Formula & Space group & System & Theory & Remark & Result \\
\hline
fluorinated anatase TiO2(101), with 5.2 terminal F and 5.2 bridging F per nm² & - & I atom (in H2ISi; bonded to Si) of reacted SiH2I2 (split into FH2ISi (with F from the slab, with no bond to the surface) and I (on Ti)), coverage 0.86 per nm² & HSE06 ΔSCF on r²SCAN+rVV10 geometries & not checked against measurements; other products may be lower & core-level I 3d5/2 binding-energy shift (relative to I bonded to Si in gaseous SiH2I2) -0.47 eV \\
rhombohedral LaAlO$_3$ & - & iron-on-aluminum substitution, total magnetic moment 3 μB for q = +2 and 2 μB for q = +1 & HSE06 + one-dimensional multiphonon theory & the spin is unsure; such values missed their lab check badly, and real capture can be far faster & direct multiphonon capture cross-section at 300 K (hole capture at charge +1) 7.3e-18 cm²; direct multiphonon capture cross-section at 150 K (hole capture at charge +1) 2.7e-18 cm²; direct multiphonon capture cross-section at 450 K (hole capture at charge +1) 1.1e-17 cm²; direct multiphonon capture coefficient at 300 K (hole capture at charge +1) 5.2e-11 cm³/s; activation energy of the capture cross-section near 300 K (hole capture at charge +1) 0.03 eV \\
amorphous 2:1:3 indium-gallium-zinc oxide & - & In atom (bonded to 5 O; to 6 O without the defect; 2.50 Å from the defect) at an O vacancy (charge 0; the missing O was bonded to 2 In and 2 Zn; nearest metals Zn at 1.4 Å, In at 1.8 Å, Zn at 1.9 Å, In at 2.5 Å and In at 3.5 Å) & r2SCAN & not checked against measurements; a learned potential made the glass; with the core hole its sign may differ & initial-state In 1s binding-energy shift (relative to its element's mean in the defect-free film) 0.03 eV; initial-state In 1s binding-energy shift (relative to the same atom without the defect) 0.14 eV \\
SiH$_3$(NiPr$_2$) adsorbed on α-cristobalite SiO$_2$(101) with 4.9 F per nm² & - & non-dissociative adsorption, θ = 0.61 nm⁻² & r²SCAN+rVV10 & - & shortest nonbonded distance from adsorbate H to surface O 2.52 Å \\
a-GaZnO (Ga:Zn = 2:1) & - & Zn atom (bonded to 3 O; 3.79 Å from the defect) at interstitial H (charge -1; as H on metal; nearest metals Ga at 1.6 Å, Zn at 2.1 Å, Zn at 2.8 Å, Ga at 2.9 Å and Zn at 3.5 Å) & r2SCAN & not checked against measurements; a learned potential made the glass; usually not the lowest form at this charge; includes a lasting rearrangement of the glass; without the cell's charged background, about 0.2 eV higher per unit of positive charge; with the core hole its sign may differ & initial-state Zn 1s binding-energy shift (relative to its element's mean in the defect-free film) -0.18 eV; initial-state Zn 1s binding-energy shift (relative to the same atom without the defect) -0.04 eV \\
O interstitial defect near the HfO$_2$–GaN(0001) interface & - & 3.3 Å into the GaN from interface 1, the Ga face, (0001), of GaN against HfO2, bonded to 4 Ga at charge +2, bonded to 2 Ga + 1 N at charge 0 & HISS & one site in one model; includes a wider rearrangement of the stack; the defect moves or rebonds away from this site; the same calculation in HSE06 missed its lab check & effective correlation energy U (charge +1) 0.13 eV \\
MoP & P$\bar{6}$m2 & cadmium-on-molybdenum substitution & r2SCAN & - & Bader charge of Cd 0.66 e; magnetic moment of Cd 0 μB; relaxation volume 9.2 Å³; shortest Cd-P distance 2.59 Å; shortest Cd-Mo distance 3.19 Å \\
NbAl$_3$ & I4/mmm & vacancy-assisted calcium migration, replacing aluminum, with an aluminum-site vacancy as its partner & r2SCAN & - & magnetic moment of Ca (at the transition state) 0 μB; relaxation volume (at the transition state) 14.0 Å³; shortest Ca-Al distance (at the transition state) 2.79 Å; shortest Ca-Nb distance (at the transition state) 2.89 Å \\